First-principles data

When alpha-CW2 (P-3m1) is calculated with PBEsol, the Debye temperature derived from elastic moduli is 451.2 K. Experiment gives CW2 (phase not stated) a Debye temperature of 330 K.
When Nb6C5N (P-31m, No. 162) ((0001) biaxial strain, ε = -1.5%) is calculated with PBEsol, the volume is 11 Å^3/atom.
When NbWHf2Te8 (Pmm2, No. 25) is calculated with rev-vdW-DF2, the electronic density of states near the Fermi level (within about 0.4 eV) is 0.562 states/eV per atom.
When CdTiO3 (Pna21) (-2.25% biaxial strain in the (010) plane) is calculated with PET-OMat-S (machine-learned potential), the E_strain is 8.928 meV per atom and the average in-plane stress (tensile positive) is -5.795 GPa.
When Hf2W2C3 (C2/m) is calculated with AM05 (remark: doubtful: it includes the strain energy of another functional's geometry), the E_f is -0.6 eV per atom.
When PtGe (P63/mmc, No. 194) is calculated with AM05, the R(589 nm) is 60.53 %, the index of refraction n for 589 nm light is 2.269, the imaginary part of the refractive index at 589 nm is 3.508, the index of refraction n for 193 nm light is 1.599 and the imaginary part of the refractive index at 193 nm is 2.304.
We ran optB88-vdW on LaFeSi (P4/nmm, No. 129) and found that its volume is 20 Å^3/atom.
We ran rVV10 on C2N2Se3 (Pnma, No. 62) and found that its shear modulus (VRH average) is 6.72 GPa, its Hill-averaged Young's modulus is 17.44 GPa and its Poisson's ratio (Voigt–Reuss–Hill average) is 0.298.